First-principles data

Formula & Space group & Case & Method & Remark & Isotropic ⁷⁵As hyperfine coupling a [MHz] & Axial ⁷⁵As hyperfine coupling b (A∥ = a + 2b) [MHz] \\
\hline
zinc-blende GaAs & F$\bar{4}$3m & hydrogen at an interstitial site paired with silicon substituting for gallium, charge +1, spin 1/2, about C3v symmetry, nucleus: As with 1 H at 1.86 Å and 3 Ga at 2.43 Å, with the most spin & PBEsol on HSE06 geometries & this charge is never the stable one; the isotropic part lacks core polarization; in a test radical the isotropic part was over 25% off the all-electron value & 110 & 163 \\